Calculated properties

## bromine-passivated silicon (001) surface with 2×1 periodicity, neutral Ga atom on Si's site, surface cell area 2.36 nm²
RPBE//r2SCAN+rVV10 results
remark: r2SCAN+rVV10 missed its lab check
segregation energy from the ninth atomic layer to the sixth atomic layer (negative if favourable): -0.02 eV
segregation energy from the ninth atomic layer to the top atomic layer, with that site's Br gone to the gas as ½ Br2 (negative if favourable): 0.49 eV